{"compound": "WSSe", "system": "nanosheet, bilayer, parallel stacking, S above a hollow site", "method": "DFT-LDA", "remark": "doubtful", "ionization potential [eV]": 4.54}